Computed values

With rev-vdW-DF2, we obtain for the band of the antisymmetric C-H stretch of CH3 bonded to N (the lower in wavenumber of 2 such; 6 modes per cell) at the reacting site after the step O-H* + HfCp(NMe2)3 → O-Hf(NMe2)3* + CpH on (101)-oriented alpha-cristobalite SiO₂ with 4.9 Q3 Si-OH surface sites per nm² (cell area 1.6 nm²) (remark: not checked against measurements; the product may have lower forms) an IR intensity per cell with the field normal to the surface of 80 km/mol.